First-principles data

Task: estimate the PET-OMat-S (machine-learned potential) result for trigonal barium lanthanum titanium oxide (Ba2LaTi3O9) (P-3m1) (remark: without LO-TO splitting).
Answer: highest zone-center phonon frequency 665 cm-1

Task: estimate the PET-OMAD-S+D3(BJ) (machine-learned potential) result for rhombohedral AlAgSSe (R3m) (-1.5% biaxial strain in the (0001) plane) (remark: without LO-TO splitting).
Answer: highest zone-center phonon frequency 541 cm-1

Task: estimate the GGA-PBEsol result for monoclinic magnesium cadmium zinc oxide (Mg4CdZnO6) (P2/m) (at 8 GPa) (remark: without LO-TO splitting).
Answer: highest zone-center phonon frequency 642 cm-1

Task: estimate the PET-MAD-S 1.6 (machine-learned potential) result for hexagonal Na6SbBi (P-6m2) (-1% uniaxial strain along [0001]) (remark: without LO-TO splitting).
Answer: highest zone-center phonon frequency 209 cm-1

Q: What does EAM (force field) give for B11 ZrAg (P4/nmm) (remark: doubtful: it relaxed to a cell whose proportions differ from the given one's by over 8%; without LO-TO splitting)?
A: The highest zone-center phonon frequency is 193 cm-1.

Q: What does PET-OMat-S (machine-learned potential) give for trigonal indium gallium antimonide (InGaSb2) (P3m1) (-2% biaxial strain in the (0001) plane) (remark: without LO-TO splitting)?
A: The highest zone-center phonon frequency is 196 cm-1.

Q: What does PET-OMat-S (machine-learned potential) give for tetragonal Fe-Pt-Ni compound Fe2PtNi (I4/mmm) (remark: without LO-TO splitting)?
A: The highest zone-center phonon frequency is 268 cm-1.

Q: What does PET-OMat-S (machine-learned potential) give for tetragonal Ru-Tl compound RuTl2 (I41/amd) (remark: without LO-TO splitting)?
A: The highest zone-center phonon frequency is 192 cm-1.

Q: What does MACE-MPA-0 (machine-learned potential) give for rhombohedral Na2ClI (R-3m) (remark: without LO-TO splitting)?
A: The highest zone-center phonon frequency is 188 cm-1.

Task: estimate the PET-MAD-S 1.6+D3(BJ) (machine-learned potential) result for InScN2 (R3m) (remark: without LO-TO splitting).
Answer: highest zone-center phonon frequency 585 cm-1

Task: estimate the GGA-PBE result for B2 MoW (-4.5% uniaxial strain along [111], other dimensions held) (remark: without LO-TO splitting).
Answer: highest zone-center phonon frequency 222 cm-1

Task: estimate the GGA-PBE result for tetragonal copper cadmium gallium sulfide (CuCd2GaS4) (I-42m) (remark: without LO-TO splitting).
Answer: highest zone-center phonon frequency 306 cm-1